[r2SCAN+rVV10] amorphous SiO2 with 4.1 OH/nm², reaction PH3 → PH2* + H* (with the H going to the surface's O, opening one of the surface's Si-O bonds), simulation cell cross-section 1.45 nm² (remark: one patch of a glass that a learned potential made; the slab has a lower form): Bader charge of the reacting Si atom at the transition state = 3.25 e, Bader charge of the reacting O atom at the transition state = -1.57 e, Bader charge of the reacting P atom at the transition state = 0.53 e, Bader charge of the reacting H atom at the transition state = 0.52 e